YCsS2 [R-3m] by r²SCAN -> ΔEf -2.14 eV atom⁻¹
Cd5Te4Cl2 [C2] by r²SCAN+rVV10 -> ΔEf -0.74 eV atom⁻¹
Zr3MoC4 [C2/m] by r²SCAN -> ΔEf -0.73 eV atom⁻¹
Au2LuSi2 [I4/mmm] by r²SCAN -> ΔEf -0.48 eV atom⁻¹
ZrCaLi2Se4 [C2] by r²SCAN -> ΔEf -1.70 eV atom⁻¹
Ba4NaB3N6 [Im-3m] by r²SCAN -> ΔEf -1.18 eV atom⁻¹
rocksalt barium monoxide [Fm-3m] by r²SCAN -> ΔEf -2.76 eV atom⁻¹ [measured: formation enthalpy -553.5 kJ/mol (NaCl type, 298 K)]
Ag4TeSeS6 [Cm] by r²SCAN -> ΔEf -0.03 eV atom⁻¹